First-principles data

At the scalar-relativistic r²SCAN level, a two-atom system of uncharged Ba and Au in free space (interaction energy as a fraction of the bare internuclear repulsion, lowest state identified) (remark: not checked against measurements) shows an interatomic screening function at 0.9 Å separation of 0.00795, an interatomic screening function at 1 Å separation of 0.00552, an interatomic screening function at 1.1 Å separation of 0.00383, an interatomic screening function at 1.2 Å separation of 0.00265, an interatomic screening function at 1.3 Å separation of 0.00185 and an interatomic screening function at 1.4 Å separation of 0.00128.
At the scalar-relativistic r²SCAN level, an isolated pair of neutral Co and Sr atoms (lowest electronic state found, the interaction energy over the bare nuclei's repulsion) (remark: not checked against measurements) shows an interatomic screening function at 0.25 Å separation of 0.177, an interatomic screening function at 0.3 Å separation of 0.140, an interatomic screening function at 0.35 Å separation of 0.108, an interatomic screening function at 0.4 Å separation of 0.0855, an interatomic screening function at 0.45 Å separation of 0.0691 and an interatomic screening function at 0.5 Å separation of 0.0561.
According to scalar-relativistic r²SCAN, a two-atom system of uncharged V and Nb in free space (interaction energy as a fraction of the bare internuclear repulsion, lowest state identified) (remark: not checked against measurements) has an interatomic screening function at 0.25 Å separation of 0.180, an interatomic screening function at 0.3 Å separation of 0.143, an interatomic screening function at 0.35 Å separation of 0.112, an interatomic screening function at 0.4 Å separation of 0.0886, an interatomic screening function at 0.45 Å separation of 0.0716 and an interatomic screening function at 0.5 Å separation of 0.0584.
According to scalar-relativistic r²SCAN, a two-atom system of uncharged N and Ta in free space (interaction energy as a fraction of the bare internuclear repulsion, lowest state identified) (remark: not checked against measurements) has an interatomic screening function at 0.2 Å separation of 0.220, an interatomic screening function at 0.25 Å separation of 0.167, an interatomic screening function at 0.3 Å separation of 0.131, an interatomic screening function at 0.35 Å separation of 0.102, an interatomic screening function at 0.4 Å separation of 0.0805 and an interatomic screening function at 0.45 Å separation of 0.0641.
According to scalar-relativistic r²SCAN, a two-atom system of uncharged Sc and Os in free space (interaction energy as a fraction of the bare internuclear repulsion, lowest state identified) (remark: not checked against measurements) has an interatomic screening function at 0.7 Å separation of 0.0199, an interatomic screening function at 0.8 Å separation of 0.0131 and an interatomic screening function at 0.9 Å separation of 0.00858.
At the scalar-relativistic r²SCAN level, a two-atom system of uncharged Ca and Mo in free space (interaction energy as a fraction of the bare internuclear repulsion, lowest state identified) (remark: not checked against measurements) shows an interatomic screening function at 0.6 Å separation of 0.0424, an interatomic screening function at 0.7 Å separation of 0.0299, an interatomic screening function at 0.8 Å separation of 0.0206, an interatomic screening function at 0.9 Å separation of 0.0141, an interatomic screening function at 1 Å separation of 0.00992 and an interatomic screening function at 1.1 Å separation of 0.00701.
At the scalar-relativistic r²SCAN level, a two-atom system of uncharged K and Kr in free space (interaction energy as a fraction of the bare internuclear repulsion, lowest state identified) (remark: not checked against measurements) shows an interatomic screening function at 1.2 Å separation of 0.00838, an interatomic screening function at 1.3 Å separation of 0.00662, an interatomic screening function at 1.4 Å separation of 0.00526, an interatomic screening function at 1.5 Å separation of 0.00414, an interatomic screening function at 1.6 Å separation of 0.00325 and an interatomic screening function at 1.8 Å separation of 0.00196.
According to scalar-relativistic r²SCAN, an isolated pair of neutral Tl and Bi atoms (lowest electronic state found, the interaction energy over the bare nuclei's repulsion) (remark: not checked against measurements; lacks spin-orbit coupling, which matters here) has an interatomic screening function at 1.2 Å separation of 0.00226, an interatomic screening function at 1.3 Å separation of 0.00159, an interatomic screening function at 1.4 Å separation of 0.00111, an interatomic screening function at 1.5 Å separation of 0.000778, an interatomic screening function at 1.6 Å separation of 0.000541 and an interatomic screening function at 1.8 Å separation of 0.000254.
According to scalar-relativistic r²SCAN, an isolated pair of neutral Ge and Mo atoms (lowest electronic state found, the interaction energy over the bare nuclei's repulsion) (remark: not checked against measurements) has an interatomic screening function at 0.7 Å separation of 0.0224, an interatomic screening function at 0.8 Å separation of 0.0154, an interatomic screening function at 0.9 Å separation of 0.0109, an interatomic screening function at 1 Å separation of 0.00779, an interatomic screening function at 1.1 Å separation of 0.00555 and an interatomic screening function at 1.2 Å separation of 0.00392.
At the scalar-relativistic r²SCAN level, a two-atom system of uncharged Ge and Lu in free space (interaction energy as a fraction of the bare internuclear repulsion, lowest state identified) (remark: not checked against measurements) shows an interatomic screening function at 0.8 Å separation of 0.0111, an interatomic screening function at 0.9 Å separation of 0.00760, an interatomic screening function at 1 Å separation of 0.00529, an interatomic screening function at 1.1 Å separation of 0.00369, an interatomic screening function at 1.2 Å separation of 0.00256 and an interatomic screening function at 1.3 Å separation of 0.00177.
At the scalar-relativistic r²SCAN level, a two-atom system of uncharged Mo and In in free space (interaction energy as a fraction of the bare internuclear repulsion, lowest state identified) (remark: not checked against measurements) shows an interatomic screening function at 1.4 Å separation of 0.00218, an interatomic screening function at 1.5 Å separation of 0.00156, an interatomic screening function at 1.6 Å separation of 0.00111, an interatomic screening function at 1.8 Å separation of 0.000535, an interatomic screening function at 2 Å separation of 0.000229 and an interatomic screening function at 2.2 Å separation of 5.46e-05.
At the scalar-relativistic r²SCAN level, an isolated pair of neutral In and Ir atoms (lowest electronic state found, the interaction energy over the bare nuclei's repulsion) (remark: not checked against measurements) shows an interatomic screening function at 0.4 Å separation of 0.0611, an interatomic screening function at 0.45 Å separation of 0.0476, an interatomic screening function at 0.5 Å separation of 0.0379, an interatomic screening function at 0.6 Å separation of 0.0250, an interatomic screening function at 0.7 Å separation of 0.0167 and an interatomic screening function at 0.8 Å separation of 0.0112.
At the scalar-relativistic r²SCAN level, the Cs–Cs pair (neutral atoms, isolated) (interaction energy as a fraction of the bare internuclear repulsion, lowest state identified) (remark: not checked against measurements) shows an interatomic screening function at 2.4 Å separation of 0.000282, an interatomic screening function at 2.6 Å separation of 0.000174, an interatomic screening function at 2.8 Å separation of 0.000109, an interatomic screening function at 3 Å separation of 6.98e-05, an interatomic screening function at 3.25 Å separation of 3.95e-05 and an interatomic screening function at 3.5 Å separation of 1.87e-05.
According to scalar-relativistic r²SCAN, a two-atom system of uncharged Cd and Sb in free space (interaction energy as a fraction of the bare internuclear repulsion, lowest state identified) (remark: not checked against measurements) has an interatomic screening function at 0.8 Å separation of 0.0156, an interatomic screening function at 0.9 Å separation of 0.0112, an interatomic screening function at 1 Å separation of 0.00803, an interatomic screening function at 1.1 Å separation of 0.00568, an interatomic screening function at 1.2 Å separation of 0.00399 and an interatomic screening function at 1.3 Å separation of 0.00279.
According to scalar-relativistic r²SCAN, an isolated pair of neutral Mg and Sb atoms (lowest electronic state found, the interaction energy over the bare nuclei's repulsion) (remark: not checked against measurements; the basis may hold a barely bound electron too tightly) has an interatomic screening function at 0.4 Å separation of 0.0999.
According to scalar-relativistic r²SCAN, a two-atom system of uncharged Ne and Br in free space (interaction energy as a fraction of the bare internuclear repulsion, lowest state identified) (remark: not checked against measurements) has an interatomic screening function at 1.6 Å separation of 0.00185, an interatomic screening function at 1.8 Å separation of 0.000987, an interatomic screening function at 2 Å separation of 0.000501, an interatomic screening function at 2.2 Å separation of 0.000240, an interatomic screening function at 2.4 Å separation of 0.000107 and an interatomic screening function at 2.6 Å separation of 4.06e-05.